DFT results

| compound | space group | case | method | remark | activation energy for diffusion with a frozen-in vacancy concentration [eV] |
|---|---|---|---|---|---|
| Al2Cu | I4/mcm, tetragonal | vacancy-mediated K diffusion, replacing aluminum, with an aluminum-site vacancy as its partner | PBEsol on r²SCAN geometries | the same calculation in r2SCAN missed its lab check | 0.58 |
| RuSi | Pm-3m, cubic | vacancy-mediated K diffusion, replacing silicon, with a silicon-site vacancy as its partner | r2SCAN | this method missed its lab check; may not be converged with the cell's size | 2.06 |
| Si2Ta | P6222, hexagonal | vacancy-mediated Os diffusion, replacing tantalum, with a tantalum-site vacancy as its partner | optB86b-vdW on r²SCAN geometries | the same calculation in r2SCAN missed its lab check; an upper bound | 5.34 |
| Ni2Si | Pnma, orthorhombic | vacancy-mediated Mn diffusion, Ni-substitutional, in a pair with V_Ni, axes chosen so that c > a > b | PBEsol on r²SCAN geometries | the same calculation in r2SCAN missed its lab check | 1.24 |
| MoSi2 | I4/mmm, tetragonal | vacancy-mediated In diffusion, replacing silicon, with a silicon-site vacancy as its partner | RPBE on r²SCAN geometries | the same calculation in r2SCAN missed its lab check; may not be converged with the cell's size | 0.54 |
| TiSi | Pnma | Y migration by the vacancy mechanism, on Ti's site, paired with a vacancy of Ti, axes b < c < a | r2SCAN | this method missed its lab check | 3.22 |
| Al3Ni2 | P-3m1, trigonal | vacancy-mediated Ca diffusion, replacing aluminum, with an aluminum-site vacancy as its partner | optB86b-vdW on r²SCAN geometries | the same calculation in r2SCAN missed its lab check | 0.46 |
| RhSi | Pnma, orthorhombic | vacancy-mediated Ag diffusion, Si-substitutional, in a pair with V_Si, axes chosen so that c > a > b | r2SCAN | this method missed its lab check | 0.37 |
| AlRh | Pm-3m, cubic | vacancy-mediated Nb diffusion, replacing rhodium, with a rhodium-site vacancy as its partner | RPBE on r²SCAN geometries | the same calculation in r2SCAN missed its lab check; an upper bound | 3.14 |
| NbC | Fm-3m | Ir migration by the vacancy mechanism, on Nb's site, paired with a vacancy of Nb | r2SCAN | this method missed its lab check | 4.03 |
| MoN | Pnma, orthorhombic | vacancy-mediated vanadium diffusion, on the Mo site, paired with a V_Mo, axes b < c < a | RPBE on r²SCAN geometries | the same calculation in r2SCAN missed its lab check; the perfect host can distort, which makes this less sure | 2.28 |
| AlSc | Pm-3m, cubic | vacancy-mediated Ti diffusion, replacing scandium, with a scandium-site vacancy as its partner | PBEsol on r²SCAN geometries | the same calculation in r2SCAN missed its lab check; the whole cell distorts, so it may depend on the cell's size | 1.71 |
| AlIr | Pm-3m, cubic | vacancy-mediated vanadium diffusion, replacing iridium, with an iridium-site vacancy as its partner | optB86b-vdW on r²SCAN geometries | the same calculation in r2SCAN missed its lab check; an upper bound | 4.59 |
| ZrN | Fm-3m | Cd migration by the vacancy mechanism, on N's site, paired with a vacancy of N | RPBE on r²SCAN geometries | the same calculation in r2SCAN missed its lab check | 2.94 |
| Al3Ru2 | I4/mmm, tetragonal | vacancy-mediated Mn diffusion, replacing aluminum, with an aluminum-site vacancy as its partner | PBEsol on r²SCAN geometries | the same calculation in r2SCAN missed its lab check; an upper bound | 0.84 |
| AlNTi2 | P63/mmc, hexagonal | vacancy-mediated Pd diffusion, replacing aluminum, with an aluminum-site vacancy as its partner | PBEsol on r²SCAN geometries | the same calculation in r2SCAN missed its lab check | 0.87 |